Relaxed structures from a DFT study of Ti on Y's site in YAl3N4 (Cm)

They can include metastable forms and reference structures, such as a clean host or a free molecule. Learned potentials proposed many of the starting structures, and made any amorphous part.

A periodic cell (Al27N36TiY8, charge -1), relaxed in DD-RSH-CAM with forces of up to 0.18 eV/Å left:
72
Lattice="0 -9.8123 0 9.1326 0 5.0285 -8.6343 -4.9061 5.0669" pbc="T T T"
N 0.148 -8.359 1.282
N 0.146 -4.902 1.264
N 0.15 -1.435 1.251
Al 1.821 -8.238 2.048
Al 1.831 -4.907 2.044
Al 1.816 -1.558 2.048
Al -1.287 -8.231 2.415
Al -1.303 -4.904 2.397
Al -1.286 -1.573 2.4
N 4.767 -8.188 3.436
N -1.182 -6.556 3.39
N 4.699 -4.9 3.43
N -1.186 -3.247 3.374
N -1.215 -9.812 3.475
N 4.741 -1.633 3.458
N 1.314 -8.181 3.946
N 1.3 -4.904 3.925
N 1.307 -1.62 3.94
N -4.616 -9.806 3.96
N -4.613 -6.537 3.979
N -4.624 -3.286 3.995
Al 0.419 -6.545 4.429
Al 6.333 -4.896 4.446
Al 0.411 -3.259 4.419
Al -5.513 -11.445 4.478
Al 0.408 -9.808 4.469
Al -5.515 -8.176 4.477
Al 6.385 -8.169 4.45
Al -5.528 -4.918 4.535
Al 6.362 -1.646 4.47
Y 3.25 -8.169 5.021
Y -2.663 -6.543 5.029
Y -2.658 -3.277 5.026
Y -2.708 -9.81 5.059
Y -8.603 -8.066 5.063
Y 3.205 -4.901 5.052
Y 3.221 -1.659 5.059
N -2.571 -11.46 6.379
N 3.359 -9.806 6.354
N -2.57 -8.163 6.393
N 3.345 -6.54 6.391
N -2.539 -4.912 6.387
N 3.305 -3.293 6.436
N -5.826 -11.461 6.519
N 0.102 -9.808 6.509
N -5.837 -8.156 6.512
N 6.028 -8.178 6.494
N 0.11 -6.544 6.49
N 6.008 -4.903 6.502
N 0.086 -3.267 6.453
N 6.011 -1.637 6.499
N -5.746 -4.903 6.555
Al -0.865 -11.45 7.137
Al 5.062 -9.811 7.113
Al -0.864 -8.177 7.145
Al 5.059 -6.537 7.127
Al -0.83 -4.897 7.126
Al 5.037 -3.279 7.143
Al -4.034 -11.458 7.51
Al 1.895 -9.807 7.496
Al -4.049 -8.161 7.51
Al 1.87 -6.569 7.518
Al -4.011 -4.915 7.514
Al 1.801 -13.087 7.583
N 2.036 -11.407 8.474
N 2.019 -8.195 8.476
N 1.955 -4.968 8.576
N -1.432 -11.414 9
N -1.412 -8.183 9.012
N -1.338 -4.93 9.035
Ti 0.47 -4.838 9.852
Y 0.522 -11.564 10.057
